First-principles data

When PdAuPtSn2 in P3m1, no. 156 (lattice parameters set to PdAuNiSn2 values) is calculated with GGA-PBEsol, the lowest zone-center optical phonon frequency (negative if imaginary) is 60.96 cm^-1.

We ran PET-MAD-S 1.6 (machine-learned potential) on SrCuPb in P63/mmc and found that its lowest zone-center optical phonon frequency (negative if imaginary) is 50.86 cm^-1.

We ran HISS+SOC on CsMgAgS2 in Cmme, no. 67 and found that its lowest zone-center optical phonon frequency (negative if imaginary) is 27.02 cm^-1.

When Ti4BO in P2/m, no. 10 is calculated with HSE, the lowest zone-center optical phonon frequency (negative if imaginary) is 191.4 cm^-1.

When HfPt2Cu in P4/mmm, no. 123 is calculated with GGA-PBEsol, the lowest zone-center optical phonon frequency (negative if imaginary) is 96.75 cm^-1, the ρ_ph(300 K) in the ab plane is 46.46 μΩ·cm, the phonon-limited resistivity along the c axis at 300 K is 13.13 μΩ·cm, the electron-phonon mass enhancement parameter λ is 0.363 and the average distance an electron travels between collisions at 300 K is 5.689 nm.

We ran GGA-PBEsol on ZnSnSb2 (zinc tin antimonide) in I-42d, no. 122 ((001) biaxial strain, ε = +1.2%) and found that its lowest zone-center optical phonon frequency (negative if imaginary) is 43.72 cm^-1.

When Al4SiC4 in P63mc, no. 186 (uniaxial ε_[1-100] = +3%, ε_⊥ = 0) is calculated with PBE0, the lowest zone-center optical phonon frequency (negative if imaginary) is 84.34 cm^-1.

When LaZrCo2Si2 in P-3m1, no. 164 ((0001) biaxial strain, ε = -1%) is calculated with GGA-PBEsol, the lowest zone-center optical phonon frequency (negative if imaginary) is 81.07 cm^-1.

We ran HSE on alpha-titanium and found that its lowest zone-center optical phonon frequency (negative if imaginary) is 59.93 cm^-1.

We ran r²SCAN on Mg2CoZn2In in C2/m and found that its lowest zone-center optical phonon frequency (negative if imaginary) is 51.35 cm^-1.

We ran r²SCAN on B4P2BiSb in P-4m2, no. 115 and found that its lowest zone-center optical phonon frequency (negative if imaginary) is 91.55 cm^-1.

When CuAgIn4 in P4/mmm is calculated with HSE, the lowest zone-center optical phonon frequency (negative if imaginary) is 65.61 cm^-1.